Calculated properties

With HSE06, we obtain for Li3Zn2SbO6 in C2/m a calculated band gap E_g of 4.61 eV. Calculations on Ca2Ga2S5 in P-3m1 with r2SCAN+rVV10 yield a mass per unit volume of 3.12 g/cm^3, an E_compound − E_competing phases of 96 meV per atom and a cohesive energy per atom of 4.37 eV per atom.